Task: estimate the PBEsol on r²SCAN geometries result for the recoil ejection of Al from the surface of initially bare Al(111), then modified (added O: 4.8 per nm²) (kick along the outward normal to the Al atom, which has 8 Al-Al and 2 Al-O bonds to the surface and lies 0.70 Å below the highest atom, 0.83 nm² cell at 0 K) (remark: the same calculation in r2SCAN missed its lab check on differences between elements' cohesive energies).
Answer: frozen-geometry removal energy E_rem of neutral Al 6.24 eV

Q: What does HSE06 on r²SCAN geometries give for the recoil ejection of AlCl from the surface of Cl-for-OH exchanged (5.4 nm⁻²) reconstructed amorphous Al₂O₃ with OH (kick along the outward normal to the group fragment of 1 Al and 1 Cl as a whole with ligands that it shared with its neighbours, which has 3 Al-O and 1 Cl-Al bonds to the surface and whose Al lies 3.80 Å below the highest atom, 1.11 nm² cell at 0 K) (remark: not checked against measurements; a learned potential made the glass)?
A: The frozen-atom removal energy (to take neutral fragment of 1 Al and 1 Cl far away with every atom frozen) is 12.16 eV.

Q: What does PBEsol on r²SCAN geometries give for the recoil ejection of HfF4 from the surface of amorphous HfO2 with 6.7 OH per nm², then modified (OH replaced by F: 6.7 per nm²) (kick along the outward normal to the group HfF4 as a whole with ligands that it shared with its neighbours, which has 2 Hf-O and 3 F-Hf bonds to the surface and whose Hf lies 1.90 Å below the highest atom, 1.19 nm² cell at 0 K) (remark: not checked against measurements; a learned potential made the glass)?
A: The unrelaxed removal energy of neutral HfF₄ (all atoms fixed) is 12.18 eV.

Task: estimate the r²SCAN+rVV10 on r²SCAN geometries result for the recoil ejection of F from the surface of initially bare Mo(110), then modified (added F: 7.2 per nm²) (kick along the outward normal to the F atom, which has 3 F-Mo bonds to the surface and is outermost, 0.84 nm² cell at 0 K) (remark: the same calculation in r2SCAN missed its lab check on differences between elements' cohesive energies).
Answer: frozen-geometry removal energy E_rem of neutral F 5.48 eV

Task: estimate the RPBE on r²SCAN geometries result for the recoil ejection of ZrF from the surface of initially bare monoclinic ZrO2(-111), then modified (O replaced by 2 F: 10.5 per nm²) (kick along the outward normal to the group ZrF as a whole with ligands that it shared with its neighbours, which has 3 Zr-O, 4 Zr-F and 1 F-Zr bonds to the surface and whose Zr lies 4.33 Å below the highest atom, 1.33 nm² cell at 0 K) (remark: not checked against measurements).
Answer: unrelaxed removal energy of neutral ZrF (all atoms fixed) 18.72 eV

Task: estimate the PBEsol on r²SCAN geometries result for the recoil ejection of Br from the surface of p(2×2)-reconstructed Ge(100) slab (initially adsorbate-free, tilted dimers) with Br added at a surface density of 3.1 nm⁻² (T = 0 K, cell area A = 1.28 nm², outward recoil ⊥ surface, outermost Br bound to 1 surface Ge) (remark: the same calculation in r2SCAN missed its lab check on differences between elements' cohesive energies).
Answer: frozen-geometry removal energy E_rem of neutral Br 3.39 eV

Q: What does PBEsol on r²SCAN geometries give for the recoil ejection of MoCl2 from the surface of monolayer of MoS2, then modified (S replaced by Cl: 2.9 per nm²) (kick along the outward normal to the group MoCl2 as a whole with ligands that it shared with its neighbours, which has 4 Mo-S and 4 Cl-Mo bonds to the surface and whose Mo lies 1.90 Å below the highest atom, 1.40 nm² cell at 0 K) (remark: not checked against measurements)?
A: The unrelaxed removal energy of neutral MoCl₂ (all atoms fixed) is 11.46 eV.

Task: estimate the PBEsol on r²SCAN geometries result for the recoil ejection of N from the surface of amorphous Si₃N₄ with NH₂ and NH (rearranged configuration) (primary knock-on atom N, 2.80 Å deeper than the outermost atom, 3 N–Si bonds to the slab, directed along the normal toward vacuum, 1.16 nm² cell, 0 K) (remark: not checked against measurements; a learned potential made the glass).
Answer: frozen-geometry removal energy E_rem of neutral N 10.11 eV